Simulation summary

formula & theory & remark & valence offset (film less substrate) [eV] & conduction offset (film less substrate) [eV] & measured \\
\hline
CsBr (110) on top of SiC (110) (F-43m) & r2SCAN+rVV10 with HSE06 band edges & - & -2.10 & 1.25 & - \\
P63/mmc WSe2(0001) on P63mc CdS(0001)A & r2SCAN+rVV10 with HSE06 band edges & - & 1.83 & 1.05 & the interface of WSe2 with CdS: valence band offset 0.6 eV (WSe2's edge is the higher, CdS(0001) film on WSe2(0001), photoemission) \\
ZnSnSb2 (100) on top of AgI (100), fit 2 & r2SCAN+rVV10 with HSE06 band edges & not checked against measurements & 1.62 & -0.30 & - \\
Gd2Sn2O7 (110) on top of cubic CdS (110) & r2SCAN+rVV10 with HSE06 band edges & 4f levels left out & -0.81 & 1.64 & - \\
C2/c CaAl4O7(100) on Pnma GeS(100) & r2SCAN+rVV10 with HSE06 band edges & - & -3.31 & 0.88 & - \\
Sb2S3 (100) on top of Ca3Ti2O7 (100) & r2SCAN+rVV10 with HSE06 band edges & - & 1.32 & -0.93 & - \\
AlInP2 (100) [zincblende (110)] on top of cubic ZrO2 (110) & r2SCAN+rVV10 with HSE06 band edges & - & 3.12 & 0.32 & - \\
Pmc21 AlInN2(100) [wurtzite (11-20)] on P-421m BaTe3(001) & r2SCAN+rVV10 with HSE06 band edges & - & -0.43 & 0.70 & - \\
TiO2 (112) (I41/amd) on top of ZnO (11-20) & r2SCAN+rVV10 with HSE06 band edges & - & -0.35 & 0.72 & the interface of TiO2 with ZnO: valence band offset 0.57 eV (ZnO's edge is the higher, TiO2 is anatase), conduction band offset 0.1 eV (ZnO's edge is the higher, nanostructure, ZnO nanosheets on rutile TiO2 nanowires, XPS and optical gaps) \\
Pmc21 AlInN2(010) [wurtzite (10-10)] on R3m MoS2(0001) & r2SCAN+rVV10 with HSE06 band edges & - & -0.22 & 0.88 & - \\
SnO2 (100) on top of Ta3N5 (001) & r2SCAN+rVV10 with HSE06 band edges & - & -2.94 & -2.32 & - \\
AgAlS2 (101) on top of ZnGeP2 (101), fit 3 & r2SCAN+rVV10 with dielectric-dependent hybrid r2SCAN band edges & this method missed its lab check & -0.95 & 0.97 & - \\
ScAl3N4 (010) [wurtzite (11-20)] on top of CaPdF6 (01-12) & r2SCAN+rVV10 with HSE06 band edges & - & 2.21 & 2.82 & - \\
Pn-3m SiC2N4(111) on Pnma SrCaSi(001) & r2SCAN+rVV10 with HSE06 band edges & - & -3.80 & 0.92 & - \\
I4/mmm Rb2HgO2(001) on P63mc CdS(10-10) & r2SCAN+rVV10 with HSE06 band edges & - & 0.08 & 1.28 & - \\
Xe (111) on top of hexagonal BN (0001) & r2SCAN+rVV10 with HSE06 band edges & - & -1.32 & 0.13 & - \\
WSe2 (0001) on top of AlGa3N4 (010) [wurtzite (11-20)] & r2SCAN+rVV10 with HSE06 band edges & - & 1.27 & -1.05 & - \\
Ge2Sb2Te5 (0001) on top of LaP (100) & r2SCAN+rVV10 with HSE06 band edges & - & -0.19 & 0.07 & - \\
BaCO3 (001) on top of BaZnOS (010) & r2SCAN+rVV10 with HSE06 band edges & - & 0.85 & 3.73 & - \\
SrO2 (001) on top of Ba4Sb2O (001) & r2SCAN+rVV10 with HSE06 band edges & - & -2.79 & 0.96 & - \\
MgAl2O4 (111) on top of SnNb2O6 (100) & r2SCAN+rVV10 with HSE06 band edges & - & -1.86 & 2.93 & - \\
YVO4 (110) on top of MnPS3 (001) & r2SCAN+rVV10 with HSE06 band edges & - & -2.25 & -0.79 & - \\
InGaAs2 (112) [zincblende (110)] on top of ZnSnAs2 (110), fit 2 & HSE06 hybrid DFT & not checked against measurements & -0.01 & -0.08 & - \\
InSbS3 (001) on top of TbNiSb (110) & r2SCAN+rVV10 with HSE06 band edges & 4f levels left out & -1.80 & -0.10 & - \\